Calculated properties

Formula & Space group & System & Theory & Vacuum work function [eV] \\
\hline
YFe$_6$Ga$_6$ intermetallic & Immm & (010) slab, outermost layer Ga, subsurface 6 Fe & r²SCAN & 4.7 \\
Sc$_6$Se$_2$S$_3$(10$\bar{1}$) & C2/m & outermost layer Sc$_6$Se$_2$S$_3$, subsurface Sc$_6$Se$_2$S$_3$ & r²SCAN & 2.9 \\
IrAl4Ge & I41/amd & (101) surface, ending in half a plane of Al over Ge & r²SCAN & 4.4 \\
A15 Mo3Si & Pm-3n & (100) surface, ending in half a plane of Mo over Mo2Si & r²SCAN & 4.4 \\
La4IrO7 & C2/m & (30-2) surface, ending in 2 O (out of La2IrO7) over La, LaIrO4 (out of La2IrO7) and La & r²SCAN & 3.5 \\
Al$_{12}$Si (aluminum silicide) & Im$\bar{3}$ & (110) slab, outermost layer a half-occupied layer of Si, subsurface Al & r²SCAN & 4.2 \\
La$_4$Ni$_2$Zn$_3$ intermetallic & P2/m & (001) slab, outermost layer a half-occupied layer of Zn, subsurface Zn & r²SCAN & 3.7 \\
Ba$_6$Ga$_5$O (barium gallium oxide) & R$\bar{3}$c & (0001) slab, outermost layer Ga, subsurface 3 Ba & r²SCAN & 2.7 \\
hexagonal Zn$_3$Cu$_2$Ce & P6/mmm, No. 191 & (10$\bar{1}$1) facet, outermost layer Cu, subsurface CeZn$_2$ & r²SCAN & 3.8 \\
Ge$_{2}$Rh$_{2}$U(001) slab & I4/mmm & terminated by Ge over 2 Rh & r²SCAN & 4.6 \\
YIr$_2$B$_2$ (yttrium iridium boride) & Fddd & (001) slab, outermost layer 2 Ir, subsurface YB$_2$ & r²SCAN & 4.3 \\
ZrCo$_4$Zn intermetallic & F$\bar{4}$3m & (100) slab, outermost layer 2 Co, subsurface Zr & r²SCAN & 4.3 \\
L21 Ni$_2$ZrAl(100) & - & outermost layer 2 Ni, subsurface ZrAl & r²SCAN & 4.5 \\
Sc$_5$Ga$_3$ intermetallic & C2/m & (110) slab, outermost layer Sc$_2$Ga$_2$, subsurface 2 Sc & r²SCAN & 3.7 \\
Li$_3$Ta$_{12}$O$_{31}$ (lithium tantalum oxide) & Pm & (001) slab, outermost layer O, subsurface LiTaO$_2$, TaO, O and O & r²SCAN & 4.4 \\
Mn$_3$FeCo$_4$ intermetallic & P4/mmm & (101) slab, outermost layer Co, subsurface Fe & r²SCAN & 4.0 \\
D019 MoCo$_3$(0001) & - & outermost layer MoCo$_3$, subsurface MoCo$_3$ & r²SCAN & 4.9 \\
U$_2$W$_3$Si$_4$ (uranium tungsten silicide) & P2$_1$/c & (001) slab, outermost layer U, subsurface 2 Si & r²SCAN & 3.3 \\
AgCoTe$_4$ (silver cobalt telluride) & C2/m & (20$\bar{1}$) slab, outermost layer Te, subsurface Ag & r²SCAN+rVV10 & 4.8 \\
DyPtSb & F-43m & (311) surface, ending in Dy over Sb & r²SCAN & 2.8 \\
Au2InGa2 & P63/mmc & (0001) surface, ending in Ga over Au & r²SCAN & 4.1 \\
V$_5$P$_3$ (vanadium phosphide) & P6$_3$/mcm & (0001) slab, outermost layer V$_3$P$_3$, subsurface 2 V & r²SCAN & 4.3 \\
YRuGa$_3$ intermetallic & Pm$\bar{3}$m & (110) slab, outermost layer 2 Ga, subsurface Y$_2$Ru$_2$ & r²SCAN & 4.2 \\
YbAgSi (ytterbium silver silicide) & P$\bar{6}$2m & (10$\bar{1}$0) slab, outermost layer a half-occupied layer of Ag, subsurface Si & r²SCAN & 4.1 \\